First-principles data

r2SCAN gives an As dangling bond (backed by one Al, one Ga and one In) with added O near the interface of Al2O3 on As-terminated In0.5Ga0.5As(001) (0.8 Å into the In0.5Ga0.5As from interface 2, the lower As-terminated (001) face of In0.5Ga0.5As against Al2O3) (remark: one site in one model; a lower structure may be missing; the passivant also bonds to other atoms; the same calculation in HSE06 missed its lab check) an ε(+1/-1) − E_VBM, In0.5Ga0.5As of 0.17 eV.